DFT results

With r²SCAN+D3(BJ), we obtain for the point defect Cr$_\text{Ga}$ (site 1 of 2) in gamma-gallium selenide (space group R3m) (1 in 14) an a-axis lattice constant of 3.769 Å, a c lattice constant of 23.94 Å, an average bond length at the dopant site (4 nearest neighbors) of 2.452 Å and a per-atom volume change ΔV/V$_0$ of 0.063 %.
Calculations on a (001) film of La3Pt3P2 (about 8 Å thick (on the ordered crystal's own axes)) with r²SCAN yield an electronic density of states near the Fermi level (within about 0.2 eV) of 0.568 states/eV per atom.
With HSE, we obtain for the point defect V$_\text{Se}^{0}$ (next to 4 Zn) in tetragonal Zn$_4$MgSe$_5$ (space group I$\bar{4}$) (30-atom cell, from the pure elements) an E$_{form}$ of 3.92 eV.
Calculations on the (110) face of tetragonal RhSc$_4$Mg$_3$ (space group P4/mmm) (6.9 Å film) with HSE (remark: doubtful) yield an electron work function of 3.43 eV.
Calculations on the (110) surface of YAg8 (space group I4/mmm) (12.4 Å film) with HSE yield a calculated bandgap of 0.00 eV.
Calculations on a neutral Ga-on-Ir antisite (10-fold site) in Y4Ir4Ga (space group C2/m) (27-atom cell) with r²SCAN yield an average outward displacement of the defect's nearest neighbors of 0.028 Å and a max. displacement of host atoms of 0.126 Å.
With r²SCAN, we obtain for the point defect V$_\text{Sc}^{0}$ in tetragonal Sc$_4$PS$_4$ (space group I4/m) (36-atom cell, from the pure elements) an E$_{form}$ of 3.65 eV.
With LDA, we obtain for the (111) face of vacancy-ordered double perovskite potassium hexachlorotitanate (22.5 Å film) an ionization potential (IP) of 6.92 eV.
With r²SCAN, we obtain for hexagonal Mn$_7$AsP$_3$ (space group P$\bar{6}$m2) a formation enthalpy of -0.41 eV/atom.
With GGA-PBEsol, we obtain for the point defect V$_\text{Na}^{0}$ (4-fold site) in orthorhombic CoAuNa$_4$O$_5$ (space group Cmcm) (44-atom cell) a total spin moment m$_s$ of the cell of 15 μ_B and a maximum site-projected spin moment of 2.607 μ_B.
Calculations on the (010) face of orthorhombic PdTa$_2$ (space group Fmmm) (12.8 Å film) with GGA-PBEsol yield an electron work function of 4.37 eV.
With GGA-PBEsol, we obtain for the (0001) face of rhombohedral SmOF (samarium oxyfluoride) (space group R$\bar{3}$m) (12.8 Å film) a surface formation energy of 1.04 J/m2.